DFT results

the gas-phase protolysis NbH3Cp2 + N2H4 → NbH3(NH2NH)Cp + CpH by ωB97X-D3(BJ) => Nb-N distance (new bond in the first product) 1.99 Å, Nb-N Mayer bond order (new bond in the first product) 1.21, Hirshfeld charge on the Nb in the first product 0.47 e, H-C distance (new bond in the second product) 1.11 Å, H-C Mayer bond order (new bond in the second product) 0.92
gas-phase reaction Nb(NH₂)₃Cl₂ + NH₃ → Nb(NH₂)₄Cl + HCl by ωB97X-D3(BJ) => Nb-N distance (new bond in the first product) 1.98 Å, Nb-N Mayer bond order (new bond in the first product) 1.13, Hirshfeld charge on the Nb in the first product 0.87 e, H-Cl distance (new bond in the second product) 1.28 Å, H-Cl Mayer bond order (new bond in the second product) 0.99